Simulation summary

At the PBEsol level, rhombohedral RuCo3Si4 [#146] (biaxially strained by +2% in the (0001) plane, cell otherwise fixed) shows a density of states within about 0.2 eV of the Fermi level of 0.615 states/eV per atom, a spin polarisation near the Fermi level of -45.32 %, a largest spin moment on one atom of 0.270 μB, an energy relative to the unstrained cell of 14.12 meV/atom and a mean in-plane stress, positive in tension of 9.501 GPa. At the PBE level, a two-dimensional crystal of MoSnSe4 (fixed VSnSe4 cell) shows a density of states within about 0.2 eV of the Fermi level of 0.659 states/eV per atom.